First-principles data

Task: estimate the r²SCAN result for an O atom (bonded to 3 In and 1 Zn; 2.92 Å from the defect) at an O vacancy (charge +2; the missing O was bonded to 4 In; nearest metals In at 2.3 Å, In at 2.4 Å, In at 2.5 Å, In at 2.8 Å and Zn at 3.4 Å) in amorphous indium-zinc oxide (2:1 In:Zn) (remark: not checked against measurements; a learned potential made the glass; without the cell's charged background, about 0.2 eV higher per unit of positive charge; with the core hole its sign may differ).
Answer: ΔEB(O 1s, initial state) with respect to the pristine-film O average 0.60 eV and initial-state O 1s core-level binding energy shift relative to the same atom in the defect-free structure 0.31 eV

Q: What does ωB97M-V//ωB97X-D3(BJ) give for the gas-phase dissociation Mo(vtms)(CO)4⁺ → Mo(CO)4 + SiMe3(vinyl)⁺ (vtms: vinyltrimethylsilane) (remark: not checked against measurements; far from the other functionals; a structure keeps a stray imaginary mode)?
A: The D(0 K) is 3.61 eV.

Task: estimate the r²SCAN result for a regular Hf-O bond near the interface of HfO2/nitrided SiO2 on Si(001) (1.1 Å into the amorphous SiO2 from interface 2, the first interface of SiO2 with HfO2, total charge 0, reaction: Hf-O + HF → Hf-F + H-O) (remark: one path at one site in one model; may include a change elsewhere in the stack; not checked against measurements).
Answer: relative energy of the initial state (zero: separated neutral site and HF gas molecule) -0.39 eV

Task: estimate the r2SCAN on r2SCAN+rVV10 geometries result for a surface O atom (bonded to 2 Ga, and to Ga of the adsorbate; 1.8 Å below the adsorbate-free surface's top heavy atom) beside the adsorbed product of the step O-GaEt2* + N2O → O-GaEt(OEt)* + N2 (earlier: GaEt3 binds at O-H and loses Et as C2H6) on (010)-oriented β-Ga2O3 with a hydroxylated surface (terminal OH: 5.8 × 10¹⁴ cm⁻², bridging OH: 5.8 × 10¹⁴ cm⁻²) (adsorbed at an areal density of 0.73/nm²) (remark: the product may have lower forms).
Answer: O Bader charge (ground state) -1.29 e and final-state Bader charge of O, including the core-hole charge -0.78 e

Q: What does r2SCAN on HSE06 geometries give for Ca on Sn's site in rutile SnO2 [P42/mnm] (charge 0, spin 1, about C2v symmetry, nucleus: Ca with 6 O at 2.17 to 2.38 Å, part of the defect, 2.38 Å from the atom with the most spin) (remark: the isotropic part lacks core polarization)?
A: The A_iso(⁴³Ca) is 2.59 MHz and the anisotropic ⁴³Ca hyperfine constant b (A∥ = a + 2b) is 0.05 MHz.

Q: What does PBEsol ΔSCF on HSE06 geometries give for an N atom (bonded to 3 Si at 1.74 to 1.82 Å; 3.4 Å from the defect's centre; 0.7 Å into the amorphous Si3N4 from the interface) at an N vacancy (charge -1; 1.2 Å into the amorphous Si3N4 from the interface) in a stack of Si3N4 on Si(111) (remark: atoms' shifts narrowly missed their lab check; one small model of the interface)?
A: The change in the same atom's N 1s binding energy on introducing the defect is -0.72 eV, the initial-state component of the N 1s CLS vs. the same atom in the defect-free cell is -0.60 eV and the N 1s chemical shift due to final-state effects, relative to the same atom in the defect-free system is -0.12 eV.

Q: What does DD-r2SCAN give for a Si dopant on a Ga site complexed with a Cu dopant on a Ga site in zinc-blende GaAs (lowest-energy configuration for each charge state)?
A: The lowest of the three principal elastic dipole components, charge -1, Fermi level pinned to the VBM (positive = lattice dilation) is -4.1 eV, the elastic dipole tensor, middle principal component, q = -1, EF at VBM, positive if the defect expands the lattice is -3.8 eV and the maximum eigenvalue of the elastic dipole tensor Pij for q = -1 and EF = E_VBM (positive = expansive) is -3.8 eV.

Task: estimate the HSE result for a C self-interstitial in zinc-blende SiC (net magnetization 0 μB (q = +2), 1 μB (q = +1)) (remark: from an extrapolated curve; such barriers missed their lab check, and real ones can be far lower).
Answer: classical e⁻ capture barrier (CCD curve crossing, q_initial = +2) 0.15 eV

Q: What does HSE06 (relaxed in HSE06) give for O_i in a-Ga-Zn-O (Ga:Zn = 5:1) (site-averaged) (remark: a learned potential made the glass; not checked against measurements; a lower hop is often missed)?
A: The lowest single-hop barrier (charge -2, the spare oxide ion moves on) is 1.05 eV.

Task: estimate the transition-state theory on r2SCAN+rVV10 with rev-vdW-DF2's prefactor result for a single Os adatom on the bare Ti termination of TiN(111) (remark: this method missed its lab check on barriers; the program warned about an electronic state; the slab's magnetism may be an artefact).
Answer: single-path hopping rate in the most favorable direction at 25 °C 960000 s⁻¹, single-path hopping rate in the most favorable direction at 100 °C 1.7e+07 s⁻¹, single-path hopping rate in the most favorable direction at 250 °C 4.7e+08 s⁻¹ and single-path hopping rate in the most favorable direction at 400 °C 2.9e+09 s⁻¹

Task: estimate the r2SCAN+rVV10 result for WS2 [P6_3/mmc] (polytype 2H, shear plane (0001), shear direction [2-1-10], other σij = 0).
Answer: minimum W–S distance at maximum stress among atoms that are neighbors in the unstrained crystal 2.4 Å and maximum W–S bond length at peak stress (bonds as defined in the unstrained crystal) 2.41 Å

Q: What does PBEsol ΔSCF on r2SCAN geometries give for a K interstitial complexed with an Al dopant on a Si site in alpha-quartz SiO2 (charge 0, atom: Al with 4 O at 1.70 to 1.77 Å, part of the defect) (remark: such values missed their lab check, which had only other elements)?
A: The ΔEB(Al 2p) relative to Al_Si (q = -1) is 1.23 eV.

Q: What does r²SCAN give for a H interstitial complexed with a B-on-N antisite in h-BN [P6_3/mmc] (at the measured lattice, charge 0, Cs symmetry, local vibrational mode: the only one, mainly a stretch of B-H) (remark: the neighbours' giving way would lower it by roughly 1%)?
A: The 1D anharmonic fundamental frequency along this mode is 2286 cm⁻¹, the first overtone ν02 (anharmonic) is 4506 cm⁻¹, the anharmonic fundamental frequency with H replaced by D is 1707 cm⁻¹, the anharmonicity-corrected H/D isotopic wavenumber ratio is 1.339 and the relative anharmonic shift from the harmonic wavenumber is -2.9 %.

Q: What does PBEsol on HSE06 geometries give for an Au dopant on an In site in bixbyite In2O3 [Ia-3] (charge +1, spin 1/2, on the In site with 6 O at a mean 2.18 Å, about Ci symmetry) (remark: this charge is never the stable one)?
A: The total spin-up minus spin-down population of the Au atoms is 0.35 electrons, the total spin-up minus spin-down population of the In atoms is 0.01 electrons and the total spin-up minus spin-down population of the O atoms is 0.64 electrons.

Task: estimate the LDA result for a CuInP2S6-type CuLaP2Se6 monolayer (relaxed from polar initial geometry, dipole pointing upward) (remark: not checked against measurements; another form is lower than the polar one).
Answer: calculated band gap Eg 1.48 eV

Task: estimate the rev-vdW-DF2 result for SiFCH3(ads) on HfSi(210) (Si-term., b < c < a).
Answer: minimum Si(ads)-Si(surf) bond distance 2.45 Å, nearest surface Hf distance from adsorbate Si 2.62 Å, nearest surface Hf distance from adsorbate F 2.21 Å, C-H bond length of the adsorbed species 1.10 Å, C-Si bond length of the adsorbed species 1.88 Å and Si-F bond length of the adsorbed species 1.81 Å

Task: estimate the r2SCAN+rVV10 result for the reaction H2O(g) + H* → OH* + H2(g) (exchange with a surface group; the molecule's H atom bonds to the surface group's H atom, and the rest of the molecule stays on the surface) at a surface Al atom on H-covered (0001) surface of AlN (75% H coverage of the top-layer atoms, lateral cell area 1.00 nm²) (remark: not checked against measurements; a higher saddle may lie on the way; the saddle covers only a later part of the step; the saddle may be that of another motion).
Answer: Ea (relative to the adsorbed state) 0.46 eV and transition state energy with respect to the isolated reactants -1.75 eV

Task: estimate the RPBE result for BAs [F-43m] (in biaxial tension in (100), equal strains in the plane, free along its normal).
Answer: average in-plane true stress at 12% biaxial strain 21.7 GPa, average in-plane true stress at 14% biaxial strain 23.4 GPa, average in-plane true stress at 16% biaxial strain 24.6 GPa, average in-plane true stress at 18% biaxial strain 25.5 GPa, average in-plane true stress at 20% biaxial strain 26.1 GPa and average in-plane true stress at 22% biaxial strain 26.5 GPa

Task: estimate the RPBE result for O diffusion along the coincidence interface of Ir(111) with N-terminated wurtzite AlN(000-1) (matched at 4:3 surface cells, rotated by 30°, AlN strained by 1% and 1%) (remark: the same calculation in r2SCAN missed its lab check; an idealized interface; metastable, as the host can rebuild around the defect).
Answer: diffusion barrier of interstitial O along [-101] 0.81 eV and diffusion barrier of interstitial O along [1-21] 0.81 eV

Task: estimate the r²SCAN result for an In dopant on a C site in Ti2CN [I4_1/amd] (ordered phase of the alloy).
Answer: net Bader charge of indium -0.43 e, In site moment, m(In) 0 μB, defect relaxation volume 17.7 Å³, shortest In-Ti interatomic distance 2.41 Å, shortest In-C interatomic distance 3.04 Å and shortest In-N interatomic distance 3.05 Å

Task: estimate the r2SCAN+rVV10 result for the reaction S-S + HCl → S-Cl + H-S of one molecule with one S-S bond in GeS2 (amorphous) (lowest identified by screening such bonds) (remark: this method missed its lab check on reaction energies; a learned potential made the glass).
Answer: net reaction energy E_rxn (reference: molecule in vacuum and empty glass matrix, negative values favorable) -0.28 eV

Q: What does ωB97M-V//r2SCAN+rVV10 give for HfCp(NMe2)3 adsorbed on bare GaN(10-10) (coverage 0.55 per nm², reacted: split into HfC9H17N2 (on Ga and N) and C2H6N (on Ga), 4 Hf-C and 1 Hf-N bonds opened) (remark: not checked against measurements; other products may be lower)?
A: The reactive adsorption energy relative to the gas-phase molecule (negative = exothermic) is -4.09 eV.

Task: estimate the RPBE-D3(0) on r2SCAN+rVV10 geometries result for the system of one C atom and a single unsupported 1H-WS2 sheet without defects (remark: r2SCAN+rVV10 missed the one such barrier measured; the top is a crossing of two spin states, not a saddle; partly strain, at r2SCAN+rVV10's lattice constant).
Answer: relative energy ΔE at the permeation TS (vs. free atom) -1.00 eV

Q: What does DLPNO-CCSD(T)/CBS//B3LYP-D4 plus ωB97M-V/SMD solvation give for HF-induced splitting of In(OH)2(H2O)-PH2 (InP model cluster) at its In–P bond under aqueous conditions (+1 explicit H₂O, etchant 1 mol/L, metal coordinates the incoming group first) (remark: this method missed its lab check; the change with temperature is unreliable; the metal has fewer neighbors than in many solids, so may react far more easily than its film; the metal may hold too few waters; ωB97M-V's barriers on metals are below measured ones)?
A: The log10 of the Eyring rate constant per bond (s⁻¹) at 80 °C and 1 M etchant is -1.5.

Task: estimate the optB88-vdW//rev-vdW-DF2 result for COOH adsorbed on Rh(211) precovered with 1.7 (Cp) per nm² (1.78 nm² cell) (remark: the same calculation in rev-vdW-DF2 missed its lab check on clean surfaces; the search may have missed a lower arrangement of the layer).
Answer: ΔE_form with H2O, CH4 and H2 gases as the energy reference 0.78 eV

Task: estimate the RPBE on r2SCAN geometries result for Au migration by the vacancy mechanism in Ni3Si [Pm-3m] (on Ni's site, paired with a vacancy of Ni) (remark: the same calculation in r2SCAN missed its lab check; an upper bound).
Answer: activation energy for diffusion with a frozen-in vacancy concentration 0.77 eV

Task: estimate the DD-PBE0 result for interstitial O2 in an amorphous In–Ga–Zn oxide with atomic ratio In:Ga:Zn = 3:1:2 (averaged over sites bordering voids) (remark: a learned potential made the glass; not checked against measurements, and a related check on crystals missed).
Answer: effective two-electron correlation energy (U_eff) 0.15 eV

Q: What does RPBE + transition-state theory with r2SCAN vibrations give for a single Mo adatom on the Si-terminated C11b MoSi2(101) surface (bulk-terminated, minimum-surface-energy termination) (remark: the same calculation in r2SCAN missed its lab check on pure metals' adatoms; a lower path may exist; this ideal face wouldn't be stable in equilibrium)?
A: The base-10 logarithm of the defect diffusion coefficient (cm²/s) across [010] at 300 °C is -14.9.

Q: What does RPBE//r2SCAN+rVV10 give for the etch reaction FeF3(s) + 3 Hhfac(g) → Fe(hfac)3(g) + 3 HF(g) of bulk FeF3 [R-3c] (remark: only r2SCAN+rVV10 has a lab check's verdict; another spin state is close in energy)?
A: The energy of the overall reaction per atom removed is 0.81 eV.

Q: What does r2SCAN-D4/SMD//B3LYP-D4 give for the aqueous cleavage of the Si-Si bond of SiH2-SiH2 in the ring SiH2(SiH2)5 (a cluster model of amorphous silicon) by HF2⁻ (3 further explicit waters, etchant at 1 mol/L, an alternative to the lowest path found, associative path) (remark: this method missed its lab check)?
A: The ΔG‡(25 °C, largest rise from reactants or any earlier minimum) is 103.0 kJ/mol.

Task: estimate the r2SCAN on HSE06 geometries result for a Ti dopant on a Hf site complexed with a Sr dopant on a Hf site in baddeleyite-type HfO2 (charge -1, spin 1/2, about C1 symmetry, nucleus: Ti with 6 O at 1.84 to 2.17 Å, part of the defect, 2.85 Å from the atom with the most spin) (remark: transition-metal guests' couplings missed their lab check; this charge is never the stable one; in a test radical the isotropic part was over 25% off the all-electron value).
Answer: ⁴⁷Ti isotropic hyperfine coupling constant 3.03 MHz and A_dip(⁴⁷Ti) (A∥ = A_iso + 2A_dip) -0.20 MHz

Task: estimate the HSE06 on r2SCAN geometries result for an O atom (bonded to 3 In and 1 Ga at 1.94 to 2.29 Å) in amorphous In-Ga-Zn oxide (In:Ga:Zn = 10:1:1) (defect-free, quenched sample 5) (remark: such values missed their lab check; a learned potential made the glass).
Answer: ¹⁷O C_Q 5.17 MHz